First-principles data

Calculations on Al3Pd2Y (P6/mmm, #191) with PBEsol+D3(BJ)-ATM yield a bulk modulus B0 of 133 GPa.
With LDA, we obtain for 2H-Si0.5Ge0.5 a bulk modulus B0 of 86 GPa.